Relaxed structures from a DFT study of C on Si's site next to Si on C's site in SiC (P63mc)

They can include metastable forms and reference structures, such as a clean host or a free molecule. Learned potentials proposed many of the starting structures, and made any amorphous part.

A periodic cell (200 C and 200 Si atoms, charge +1, net moment 1 μB), relaxed in HSE06:
400
Lattice="15.3638 0 0 -7.6819 13.3055 0 0 0 20.1123" pbc="T T T"
Si 12.291 0 -0.001
Si 10.755 2.662 -0.001
Si -3.073 5.323 0
Si -0.001 5.322 0
Si 9.219 5.323 -0.001
Si -1.538 7.983 0
Si 1.535 7.983 0.001
Si 4.608 7.983 0
Si 7.682 7.984 -0.001
Si 3.072 10.644 0
Si 6.145 10.644 0
C 6.147 -0.001 1.877
C 9.22 0.001 1.88
C 12.291 0 1.886
C 15.359 0.002 1.877
C -1.536 2.661 1.886
C 1.533 2.662 1.879
C 4.609 2.663 1.877
C 7.684 2.663 1.879
C 10.755 2.662 1.886
C -3.073 5.323 1.886
C -0.001 5.321 1.887
C 3.069 5.323 1.882
C 6.147 5.324 1.88
C 9.219 5.323 1.886
C -4.61 7.984 1.886
C -1.538 7.984 1.887
C 1.534 7.983 1.887
C 4.608 7.983 1.886
C 7.682 7.984 1.886
C -3.074 10.642 1.879
C -0.002 10.641 1.882
C 3.072 10.644 1.886
C 6.145 10.644 1.887
C 9.217 10.64 1.877
C -4.613 13.304 1.877
Si 0 1.773 2.512
Si 3.069 1.776 2.497
Si 6.147 1.776 2.498
Si 9.219 1.775 2.509
Si 12.291 1.774 2.513
Si -1.537 4.435 2.514
Si 1.535 4.433 2.514
Si 4.609 4.441 2.499
Si 7.682 4.436 2.509
Si 10.755 4.436 2.513
Si -3.074 7.096 2.514
Si -0.002 7.095 2.515
Si 3.071 7.096 2.512
Si 6.145 7.097 2.511
Si 9.218 7.097 2.513
Si -4.611 9.758 2.512
Si -1.54 9.758 2.514
Si 1.535 9.756 2.512
Si 4.608 9.757 2.513
Si 7.681 9.757 2.513
Si -6.156 12.413 2.493
Si -3.073 12.415 2.497
Si 0.005 12.416 2.499
Si 3.073 12.418 2.511
Si 6.145 12.419 2.513
C 0.001 1.771 4.408
C 3.071 1.775 4.387
C 6.149 1.776 4.389
C 9.219 1.774 4.404
C 12.292 1.774 4.406
C -1.537 4.434 4.407
C 1.536 4.429 4.412
C 4.609 4.448 4.387
C 7.682 4.436 4.404
C 10.755 4.436 4.406
C -3.074 7.097 4.407
C -0.002 7.095 4.41
C 3.071 7.096 4.406
C 6.146 7.099 4.405
C 9.218 7.098 4.406
C -4.611 9.76 4.408
C -1.542 9.761 4.412
C 1.535 9.756 4.406
C 4.608 9.757 4.406
C 7.681 9.757 4.408
C -6.165 12.407 4.375
C -3.073 12.417 4.387
C 0.011 12.413 4.387
C 3.075 12.418 4.405
C 6.145 12.419 4.408
Si 9.222 -0.001 5.019
Si 12.292 0 5.025
Si -1.536 2.66 5.026
Si 1.538 2.651 5.031
Si 4.61 2.678 4.981
Si 7.684 2.663 5.018
Si 10.757 2.662 5.024
Si -3.073 5.323 5.026
Si -0.001 5.319 5.028
Si 3.072 5.323 5.021
Si 6.146 5.326 5.019
Si 9.22 5.324 5.024
Si -4.61 7.985 5.026
Si -1.54 7.984 5.028
Si 1.535 7.983 5.025
Si 4.608 7.983 5.024
Si 7.682 7.985 5.026
Si 0 10.644 5.021
Si 3.072 10.644 5.024
Si 6.144 10.644 5.026
Si 9.216 10.646 5.027
Si -3.081 10.651 5.031
Si -4.634 13.291 4.96
Si -1.522 13.298 4.981
Si 7.682 13.303 5.027
C -4.648 13.283 6.815
C 9.221 0 6.911
C 12.294 -0.001 6.914
C 1.544 2.641 6.936
C -1.533 2.658 6.914
C 4.613 2.687 6.862
C 7.684 2.663 6.914
C 10.758 2.662 6.913
C -3.072 5.323 6.914
C 0.001 5.316 6.918
C 3.074 5.321 6.913
C 6.147 5.325 6.911
C 9.22 5.325 6.913
C -4.61 7.988 6.914
C -1.541 7.988 6.918
C 1.535 7.983 6.914
C 4.607 7.983 6.913
C 7.682 7.987 6.914
C -0.001 10.646 6.913
C 3.071 10.644 6.913
C 6.141 10.642 6.913
C -6.147 10.651 6.924
C -3.087 10.662 6.935
C -7.677 13.302 6.925
C -1.512 13.296 6.862
Si 4.583 0.872 7.305
Si 7.685 0.888 7.525
Si 10.761 0.888 7.538
Si 13.832 0.885 7.542
Si 0.005 3.538 7.544
Si 3.078 3.547 7.531
Si 12.296 3.549 7.541
Si 6.147 3.551 7.526
Si 9.224 3.552 7.54
Si -1.537 6.209 7.542
Si 1.535 6.208 7.538
Si 4.61 6.211 7.538
Si 7.686 6.214 7.538
Si 10.758 6.213 7.541
Si -3.08 8.88 7.544
Si -0.002 8.87 7.538
Si 3.072 8.87 7.54
Si 6.144 8.87 7.541
Si 9.218 8.875 7.542
Si -1.535 11.537 7.53
Si 1.538 11.532 7.538
Si 4.608 11.531 7.541
Si 7.673 11.527 7.547
Si 1.558 0.853 7.561
Si -4.628 11.567 7.561
C 7.718 0.9 9.429
C 10.774 0.892 9.433
C 13.844 0.885 9.434
C 0.024 3.515 9.436
C 3.069 3.563 9.435
C 6.174 3.574 9.429
C 9.23 3.555 9.434
C 12.302 3.55 9.434
C -1.533 6.211 9.435
C 1.533 6.211 9.433
C 4.612 6.211 9.435
C 7.695 6.224 9.433
C 10.762 6.218 9.434
C -3.089 8.908 9.436
C -0.001 8.867 9.432
C 3.071 8.87 9.435
C 6.143 8.869 9.435
C 9.224 8.886 9.434
C -1.526 11.522 9.434
C 1.539 11.534 9.435
C 4.606 11.531 9.435
C 7.662 11.52 9.439
Si 4.338 0.732 9.5
C 1.631 0.761 9.516
C -4.672 11.676 9.516
Si 9.258 -0.001 10.062
Si 1.561 2.612 10.071
Si -1.529 2.655 10.058
Si 7.705 2.675 10.064
Si 10.767 2.666 10.057
Si -3.069 5.325 10.057
Si 0.005 5.309 10.057
Si 9.228 5.331 10.057
Si 3.07 5.352 10.067
Si 6.164 5.358 10.062
Si -4.611 7.993 10.058
Si -1.546 7.994 10.057
Si 1.539 7.985 10.06
Si 4.609 7.988 10.059
Si 7.686 7.997 10.058
Si 0.024 10.628 10.067
Si 3.076 10.643 10.059
Si 6.134 10.638 10.061
Si -3.104 10.69 10.071
Si 9.196 10.655 10.07
Si 4.623 13.303 10.058
Si 7.681 13.281 10.069
Si 4.64 2.871 10.169
C -4.822 13.182 10.162
Si -1.339 13.228 10.169
C -4.666 13.273 11.791
C 9.223 0 11.947
C 12.291 0 11.943
C -1.535 2.66 11.942
C 1.536 2.66 11.943
C 7.688 2.665 11.945
C 10.758 2.663 11.942
C -3.071 5.324 11.942
C 0.001 5.319 11.941
C 3.074 5.326 11.948
C 6.148 5.327 11.947
C 9.221 5.325 11.942
C -4.61 7.985 11.942
C -1.539 7.986 11.941
C 1.535 7.983 11.943
C 4.607 7.983 11.944
C 7.681 7.984 11.943
C -3.075 10.645 11.943
C 0.003 10.644 11.948
C 3.071 10.644 11.944
C 6.138 10.641 11.946
C 9.205 10.636 11.949
C 7.668 13.299 11.949
C 4.617 2.693 12.004
C -1.506 13.298 12.003
Si 3.059 1.753 12.536
Si -3.099 12.418 12.536
Si -0.005 1.768 12.573
Si 6.164 1.786 12.596
Si 9.227 1.776 12.578
Si 12.293 1.774 12.574
Si -1.537 4.434 12.572
Si 1.535 4.435 12.575
Si 7.688 4.443 12.578
Si 10.758 4.437 12.573
Si 4.61 4.469 12.615
Si -3.074 7.097 12.572
Si -0.003 7.095 12.571
Si 3.071 7.102 12.579
Si 6.147 7.104 12.577
Si 9.219 7.099 12.574
Si -4.617 9.756 12.573
Si -1.537 9.757 12.574
Si 1.54 9.753 12.579
Si 4.606 9.756 12.577
Si 7.673 9.754 12.578
Si -6.164 12.408 12.565
Si 0.029 12.404 12.614
Si 3.079 12.417 12.577
Si 6.138 12.413 12.578
C 3.072 1.757 14.435
C -3.089 12.427 14.435
C -0.002 1.772 14.46
C 6.15 1.777 14.472
C 9.22 1.774 14.466
C 12.291 1.773 14.463
C -1.537 4.435 14.462
C 1.538 4.433 14.462
C 4.608 4.446 14.487
C 7.682 4.437 14.466
C 10.755 4.436 14.463
C -3.074 7.097 14.462
C -0.001 7.096 14.461
C 3.071 7.097 14.467
C 6.145 7.098 14.466
C 9.217 7.097 14.463
C -4.612 9.757 14.46
C -1.538 9.76 14.462
C 1.536 9.756 14.467
C 4.606 9.756 14.466
C 7.678 9.757 14.466
C -6.146 12.418 14.455
C 0.008 12.413 14.486
C 3.074 12.418 14.466
C 6.142 12.416 14.466
Si 9.225 0.001 15.097
Si 12.291 0 15.089
Si -1.537 2.661 15.085
Si 1.536 2.655 15.075
Si 4.605 2.658 15.08
Si 7.687 2.664 15.092
Si 10.757 2.662 15.087
Si -3.072 5.323 15.085
Si -0.001 5.321 15.085
Si 3.067 5.327 15.096
Si 6.149 5.328 15.097
Si 9.22 5.324 15.087
Si -4.61 7.983 15.085
Si -1.538 7.983 15.085
Si 1.534 7.982 15.089
Si 4.608 7.984 15.09
Si 7.681 7.984 15.089
Si -3.078 10.648 15.075
Si 0.001 10.638 15.096
Si 3.072 10.644 15.09
Si 6.143 10.643 15.089
Si 9.215 10.643 15.083
Si -4.616 13.302 15.082
Si -1.541 13.304 15.08
Si 7.679 13.304 15.083
C 3.071 -0.001 16.964
C 9.22 0.001 16.976
C 12.29 0 16.971
C 15.363 -0.001 16.967
C -1.537 2.661 16.968
C 1.538 2.659 16.961
C 4.605 2.659 16.964
C 7.683 2.662 16.972
C 10.755 2.662 16.971
C -3.073 5.323 16.97
C -0.001 5.322 16.969
C 3.069 5.324 16.976
C 6.147 5.324 16.976
C 9.219 5.323 16.971
C -4.61 7.984 16.968
C -1.537 7.983 16.969
C 1.535 7.983 16.972
C 4.608 7.983 16.973
C 7.681 7.983 16.971
C -3.074 10.648 16.961
C -0.001 10.641 16.975
C 3.071 10.644 16.973
C 6.143 10.644 16.972
C 9.216 10.644 16.967
C -1.54 13.303 16.964
Si 1.534 0.886 17.594
Si 4.606 0.886 17.594
Si 7.68 0.886 17.597
Si 10.756 0.889 17.602
Si 13.826 0.887 17.597
Si 0 3.548 17.595
Si 3.07 3.548 17.597
Si 6.144 3.548 17.597
Si 9.22 3.549 17.601
Si 12.292 3.549 17.6
Si -1.537 6.209 17.599
Si 1.533 6.21 17.602
Si 4.608 6.21 17.602
Si 7.684 6.21 17.602
Si 10.755 6.21 17.6
Si -3.074 8.871 17.595
Si -0.002 8.868 17.602
Si 3.071 8.87 17.602
Si 6.145 8.87 17.602
Si 9.218 8.87 17.597
Si -4.611 11.531 17.594
Si -1.539 11.53 17.597
Si 1.536 11.531 17.602
Si 4.608 11.531 17.602
Si 7.68 11.531 17.598
C 1.534 0.887 19.485
C 4.608 0.887 19.484
C 7.681 0.887 19.486
C 10.755 0.888 19.491
C 13.826 0.888 19.487
C -0.001 3.548 19.486
C 3.071 3.548 19.487
C 6.144 3.548 19.486
C 9.219 3.549 19.49
C 12.291 3.549 19.491
C -1.537 6.209 19.491
C 1.534 6.21 19.491
C 4.608 6.209 19.492
C 7.683 6.21 19.491
C 10.755 6.21 19.491
C -3.073 8.87 19.486
C -0.001 8.868 19.491
C 3.071 8.87 19.492
C 6.145 8.87 19.492
C 9.218 8.869 19.487
C -4.61 11.53 19.485
C -1.538 11.53 19.487
C 1.535 11.531 19.492
C 4.608 11.531 19.492
C 7.681 11.531 19.488
Si 3.071 -0.001 20.103
Si 6.145 -0.001 20.104
Si 9.219 0.001 20.108
Si 15.361 0.001 20.105
Si -1.537 2.661 20.11
Si 1.534 2.661 20.106
Si 4.608 2.661 20.104
Si 7.682 2.662 20.106
Si 3.07 5.322 20.109
Si 6.146 5.323 20.108
Si -4.61 7.984 20.11
Si -3.074 10.643 20.106
Si -0.002 10.642 20.109
Si 9.217 10.642 20.105

A periodic cell (200 C and 200 Si atoms), relaxed in HSE06:
400
Lattice="15.3638 0 0 -7.6819 13.3055 0 0 0 20.1123" pbc="T T T"
Si 9.218 0.001 0
Si 12.291 0.001 0
Si -1.536 2.661 -0.002
Si 7.681 2.661 -0.002
Si 10.754 2.661 0
Si -3.073 5.322 0
Si 0 5.322 0
Si 3.072 5.322 0
Si 6.145 5.322 0
Si 9.218 5.322 0
Si 1.536 7.984 0
Si 4.609 7.984 0
Si 3.073 10.646 0.001
C -0.002 0.002 1.88
C 3.072 0.003 1.877
C 6.147 0.002 1.88
C 9.217 0.001 1.888
C 12.291 0.001 1.888
C -1.536 2.661 1.886
C 1.533 2.664 1.878
C 4.612 2.664 1.878
C 7.681 2.661 1.886
C 10.754 2.661 1.887
C -3.073 5.322 1.886
C 0 5.321 1.886
C 3.073 5.322 1.887
C 6.145 5.321 1.886
C 9.218 5.322 1.886
C -4.609 7.982 1.88
C -1.536 7.981 1.88
C 1.536 7.984 1.886
C 4.609 7.984 1.886
C 7.681 7.981 1.88
C -3.071 10.644 1.877
C 0.002 10.647 1.882
C 3.073 10.646 1.886
C 6.143 10.647 1.882
C 9.216 10.644 1.877
Si 0.001 1.774 2.514
Si 3.072 1.784 2.497
Si 6.144 1.774 2.514
Si 9.218 1.775 2.516
Si 12.291 1.775 2.516
Si -1.537 4.435 2.515
Si 1.536 4.434 2.515
Si 4.609 4.434 2.515
Si 7.682 4.435 2.515
Si 10.754 4.435 2.515
Si -3.073 7.096 2.512
Si 0 7.095 2.513
Si 3.073 7.096 2.514
Si 6.145 7.095 2.513
Si 9.218 7.096 2.512
Si -4.609 9.756 2.502
Si -1.532 9.755 2.502
Si 1.537 9.758 2.513
Si 4.608 9.758 2.513
Si 7.677 9.755 2.502
Si -6.149 12.42 2.501
Si -3.07 12.42 2.501
Si -0.002 12.421 2.516
Si 3.072 12.42 2.516
Si 6.147 12.421 2.516
C 0.002 1.774 4.409
C 3.072 1.793 4.378
C 6.143 1.774 4.409
C 9.217 1.775 4.408
C 12.292 1.775 4.408
C -1.536 4.435 4.407
C 1.536 4.434 4.409
C 4.609 4.434 4.409
C 7.681 4.435 4.407
C 10.754 4.435 4.407
C -3.073 7.096 4.405
C 0.001 7.094 4.405
C 3.072 7.096 4.405
C 6.144 7.094 4.405
C 9.218 7.096 4.405
C -4.609 9.755 4.392
C -1.525 9.751 4.386
C 1.538 9.758 4.404
C 4.607 9.758 4.404
C 7.67 9.751 4.386
C -6.148 12.419 4.389
C -3.071 12.419 4.389
C -0.005 12.421 4.413
C 3.072 12.42 4.41
C 6.15 12.421 4.413
Si 0.009 0.002 5.037
Si 3.072 0.023 4.972
Si 6.136 0.002 5.037
Si 9.216 0.001 5.032
Si 12.293 0.001 5.032
Si -1.535 2.661 5.029
Si 1.539 2.66 5.031
Si 4.606 2.66 5.031
Si 7.68 2.661 5.029
Si 10.754 2.661 5.028
Si -3.073 5.322 5.027
Si 0.001 5.321 5.028
Si 3.072 5.322 5.028
Si 6.144 5.321 5.028
Si 9.218 5.322 5.027
Si -4.609 7.984 5.024
Si -1.534 7.982 5.023
Si 1.537 7.983 5.026
Si 4.608 7.983 5.026
Si 7.679 7.982 5.023
Si -3.058 10.636 4.992
Si 0.002 10.643 5.024
Si 3.072 10.644 5.027
Si 6.143 10.643 5.024
Si 9.203 10.636 4.992
C 3.072 0.038 6.824
C 0.019 0.002 6.937
C 6.126 0.002 6.937
C 9.213 0.002 6.919
C 12.296 0.002 6.919
C -1.534 2.66 6.915
C 1.542 2.655 6.926
C 4.603 2.655 6.926
C 7.678 2.66 6.915
C 10.754 2.661 6.914
C -3.072 5.322 6.914
C 0.002 5.319 6.915
C 3.073 5.324 6.914
C 6.143 5.319 6.915
C 9.217 5.322 6.914
C -4.609 7.985 6.915
C -1.533 7.981 6.911
C 1.537 7.983 6.912
C 4.608 7.983 6.912
C 7.678 7.981 6.911
C -3.049 10.63 6.864
C 0.003 10.642 6.91
C 3.073 10.644 6.912
C 6.142 10.642 6.91
C 9.194 10.63 6.864
Si -4.609 11.552 7.338
Si 7.67 0.887 7.547
Si 10.754 0.888 7.544
Si 13.839 0.887 7.547
Si 0.005 3.544 7.544
Si 6.14 3.544 7.544
Si 9.216 3.547 7.543
Si 12.292 3.547 7.543
Si 3.072 3.554 7.55
Si -1.534 6.207 7.541
Si 1.537 6.21 7.543
Si 4.608 6.21 7.543
Si 7.679 6.206 7.541
Si 10.754 6.209 7.543
Si -3.069 8.873 7.534
Si 0.002 8.869 7.542
Si 3.072 8.87 7.542
Si 6.143 8.869 7.542
Si 9.214 8.872 7.534
Si -1.533 11.525 7.545
Si 1.538 11.531 7.543
Si 4.607 11.531 7.543
Si 7.678 11.525 7.545
Si 1.578 0.879 7.57
Si 4.567 0.878 7.57
C 7.646 0.888 9.437
C 10.754 0.889 9.436
C 13.863 0.888 9.437
C 0.009 3.537 9.435
C 6.136 3.537 9.435
C 9.215 3.545 9.435
C 12.294 3.545 9.435
C 3.073 3.566 9.441
C -1.528 6.195 9.434
C 1.537 6.21 9.436
C 4.608 6.21 9.436
C 7.673 6.195 9.434
C 10.754 6.209 9.435
C -3.054 8.845 9.431
C 9.199 8.844 9.431
C 0.007 8.867 9.436
C 3.072 8.871 9.436
C 6.138 8.867 9.436
C -1.462 11.523 9.438
C 1.554 11.534 9.434
C 4.591 11.534 9.434
C 7.607 11.523 9.438
C 1.692 0.866 9.518
C 4.453 0.866 9.518
Si -4.609 11.811 9.53
Si 9.206 0.001 10.055
Si 12.302 0.001 10.055
C 3.072 0.244 10.148
Si -1.53 2.66 10.057
Si 1.553 2.668 10.068
Si 4.592 2.668 10.068
Si 7.675 2.66 10.057
Si 10.754 2.661 10.056
Si -3.072 5.319 10.056
Si 0.007 5.313 10.057
Si 3.073 5.33 10.06
Si 6.138 5.313 10.057
Si 9.217 5.319 10.056
Si -4.609 7.986 10.056
Si -1.521 7.963 10.058
Si 1.54 7.981 10.058
Si 4.605 7.981 10.058
Si 7.665 7.963 10.058
Si -2.906 10.572 10.138
Si 0.042 10.641 10.061
Si 3.073 10.646 10.058
Si 6.103 10.641 10.061
Si 9.051 10.572 10.137
Si -7.633 13.298 10.065
Si -1.586 13.297 10.065
C 3.072 0.062 11.786
C -0.002 0.001 11.942
C 6.147 0.001 11.942
C 9.216 0.001 11.941
C 12.293 0.001 11.941
C -1.536 2.662 11.942
C 1.535 2.675 11.949
C 4.61 2.675 11.949
C 7.681 2.662 11.942
C 10.754 2.662 11.942
C -3.072 5.322 11.942
C 0.001 5.322 11.943
C 3.072 5.328 11.946
C 6.144 5.322 11.943
C 9.217 5.322 11.942
C -4.609 7.983 11.942
C -1.53 7.98 11.947
C 1.538 7.984 11.946
C 4.607 7.984 11.946
C 7.675 7.98 11.947
C 0.01 10.641 11.949
C 3.073 10.644 11.945
C 6.135 10.641 11.949
C -3.036 10.621 12.004
C 9.181 10.621 12.004
Si -6.134 12.433 12.527
Si -3.085 12.433 12.527
Si 0.002 1.778 12.569
Si 3.073 1.789 12.56
Si 6.143 1.778 12.569
Si 9.217 1.775 12.57
Si 12.292 1.775 12.57
Si -1.536 4.436 12.571
Si 1.537 4.442 12.576
Si 4.608 4.442 12.576
Si 7.681 4.436 12.571
Si 10.754 4.436 12.571
Si -3.071 7.096 12.572
Si 0.003 7.093 12.574
Si 3.072 7.098 12.576
Si 6.142 7.093 12.574
Si 9.216 7.096 12.572
Si -1.511 9.745 12.608
Si 7.656 9.745 12.608
Si -4.609 9.751 12.578
Si 1.542 9.757 12.578
Si 4.603 9.757 12.578
Si 0 12.416 12.571
Si 3.072 12.42 12.569
Si 6.145 12.416 12.571
C -6.131 12.429 14.434
C -3.087 12.429 14.434
C 0 1.777 14.459
C 3.072 1.774 14.454
C 6.145 1.777 14.459
C 9.218 1.775 14.462
C 12.291 1.775 14.462
C -1.536 4.436 14.463
C 1.537 4.438 14.466
C 4.608 4.438 14.466
C 7.681 4.437 14.463
C 10.754 4.436 14.463
C -3.072 7.098 14.464
C 0.002 7.095 14.466
C 3.073 7.098 14.467
C 6.143 7.095 14.466
C 9.217 7.098 14.464
C -4.609 9.755 14.465
C -1.523 9.752 14.487
C 1.539 9.757 14.469
C 4.606 9.757 14.469
C 7.669 9.752 14.487
C -0.002 12.418 14.463
C 3.072 12.419 14.462
C 6.147 12.418 14.463
Si 0.006 0.002 15.071
Si 3.072 0.006 15.078
Si 6.139 0.002 15.071
Si 9.217 0.001 15.083
Si 12.292 0.001 15.083
Si -1.537 2.662 15.082
Si 1.537 2.663 15.08
Si 4.608 2.663 15.08
Si 7.682 2.662 15.082
Si 10.754 2.662 15.083
Si -3.073 5.323 15.084
Si 0 5.323 15.086
Si 3.073 5.324 15.088
Si 6.145 5.323 15.086
Si 9.218 5.323 15.084
Si -4.609 7.983 15.085
Si -1.533 7.98 15.094
Si 1.537 7.984 15.088
Si 4.608 7.984 15.088
Si 7.678 7.98 15.094
Si -6.146 10.649 15.072
Si -3.073 10.649 15.072
Si 0.006 10.645 15.094
Si 3.073 10.646 15.088
Si 6.139 10.645 15.094
C 0.002 0 16.96
C 3.073 0.002 16.964
C 6.143 0 16.96
C 9.218 0.001 16.969
C 12.291 0.001 16.969
C -1.537 2.662 16.968
C 1.537 2.662 16.966
C 4.608 2.662 16.966
C 7.682 2.662 16.968
C 10.754 2.662 16.969
C -3.073 5.322 16.97
C 0 5.323 16.971
C 3.073 5.324 16.972
C 6.145 5.323 16.971
C 9.218 5.322 16.97
C -4.609 7.984 16.97
C -1.536 7.981 16.976
C 1.536 7.984 16.973
C 4.609 7.984 16.973
C 7.681 7.981 16.976
C -6.146 10.649 16.962
C -3.073 10.649 16.962
C 0.003 10.647 16.976
C 3.073 10.646 16.973
C 6.142 10.647 16.976
Si 1.536 0.888 17.593
Si 4.609 0.888 17.593
Si 7.68 0.887 17.594
Si 10.754 0.888 17.599
Si 13.828 0.887 17.594
Si 0 3.549 17.596
Si 3.072 3.549 17.597
Si 6.145 3.549 17.596
Si 9.218 3.548 17.598
Si 12.291 3.548 17.598
Si -1.537 6.208 17.601
Si 1.536 6.21 17.601
Si 4.609 6.21 17.601
Si 7.682 6.208 17.601
Si 10.754 6.209 17.598
Si -3.073 8.873 17.594
Si 0 8.871 17.601
Si 3.073 8.872 17.601
Si 6.144 8.871 17.601
Si 9.218 8.873 17.594
Si -4.609 11.534 17.592
Si -1.537 11.534 17.595
Si 1.538 11.534 17.602
Si 4.607 11.534 17.602
Si 7.682 11.534 17.595
C 1.535 0.888 19.485
C 4.61 0.888 19.485
C 7.682 0.888 19.486
C 10.754 0.888 19.491
C 13.827 0.888 19.486
C -0.001 3.549 19.487
C 3.073 3.549 19.488
C 6.146 3.549 19.487
C 9.218 3.548 19.49
C 12.291 3.548 19.49
C -1.537 6.208 19.491
C 1.536 6.21 19.492
C 4.609 6.21 19.492
C 7.682 6.208 19.491
C 10.754 6.209 19.489
C -3.073 8.871 19.486
C 0 8.871 19.492
C 3.073 8.872 19.492
C 6.145 8.871 19.492
C 9.218 8.871 19.486
C -4.609 11.532 19.484
C -1.536 11.533 19.486
C 1.538 11.534 19.492
C 4.607 11.534 19.492
C 7.681 11.533 19.486
Si -0.001 0.002 20.107
Si 3.073 0.001 20.104
Si 6.146 0.002 20.107
Si 1.534 2.662 20.106
Si 4.611 2.662 20.106
Si -4.609 7.983 20.107
Si -1.537 7.983 20.108
Si 7.682 7.983 20.108
Si -6.146 10.645 20.105
Si -3.073 10.645 20.105
Si 0.001 10.647 20.109
Si 6.144 10.647 20.109
